DFT results

* heterobilayer of ZrSSe over ZrSe2, stacked AbC AcB, with atomic planes S, Zr, Se from the bottom up in the upper layer, anion positions in capital letters, lowest plane first, strained to remove the lattice mismatch: rev-vdW-DF2 (remark: not checked against measurements) electrostatic potential step (vacuum above minus below) 6.6 mV, interlayer shear mode of rigid layers 13.9 cm-1, interlayer breathing mode of rigid layers 32.9 cm-1
* bilayer of GaSe-type GaInS2 (S-Ga-In-S from the bottom) on HfSe2 in AbC CaaC stacking, anion positions in capital letters, lowest plane first, strained to remove the lattice mismatch: optB86b-vdW (remark: not checked against measurements) electrostatic potential step (vacuum above minus below) -237.0 mV
* WS2 multilayer of 6 layers stacked AbA CaC AbA BcB CaC AbA, anion positions in capital letters, lowest atomic plane first: HSE06-D3(BJ) on r²SCAN+rVV10 geometries (remark: not checked against measurements) electrostatic potential step (vacuum above minus below) -148.4 mV, out-of-plane 2D polarization (positive upward) -1.314 pC/m
* antiparallel MgBr2/GaSe heterobilayer with AbbA AcB stacking (MgBr2 on top), anion positions in capital letters, lowest plane first, strained to remove the lattice mismatch: rev-vdW-DF2 (remark: not checked against measurements) electrostatic potential step (vacuum above minus below) 47.0 mV
* bilayer of GaSe-type Ga2SSe (S-Ga-Ga-Se from the bottom) in AbbA BccB stacking, anion positions in capital letters, lowest atomic plane first: rev-vdW-DF2 (remark: not checked against measurements) electrostatic potential step (vacuum above minus below) 473.7 mV, interlayer shear mode of rigid layers 14.8 cm-1, interlayer breathing mode of rigid layers 26.9 cm-1
* a bilayer of MoSSe (Se-Mo-S from the bottom) on MoSSe (S-Mo-Se from the bottom) in AbA BcB stacking, at -2% biaxial strain, sites lettered from the bottom, anions in capitals: optB86b-vdW (remark: not checked against measurements) electrostatic potential step (vacuum above minus below) -29.6 mV, interlayer shear mode of rigid layers 17.7 cm-1, interlayer breathing mode of rigid layers 31.1 cm-1, splitting of the top two valence bands at K 36 meV, mean electrostatic potential at the upper layer's atoms minus the lower's -26.6 mV
* a bilayer of boron phosphide on WSSe (Se-W-S from the bottom) midway between AbA Ba and AbA Cb stacking, sites lettered from the bottom, anions in capitals, strained to a common lattice: optB86b-vdW (remark: not checked against measurements) electrostatic potential step (vacuum above minus below) -586.0 mV
* ZrSSe/ZrS2 van der Waals bilayer in AbC BcA stacking, upper ZrSSe layer with S facing ZrS2, Se facing vacuum and Zr in between, anion positions in capital letters, lowest plane first, strained to remove the lattice mismatch: optB86b-vdW (remark: not checked against measurements) electrostatic potential step (vacuum above minus below) -15.0 mV, interlayer shear mode of rigid layers 11.2 cm-1, interlayer breathing mode of rigid layers 35.9 cm-1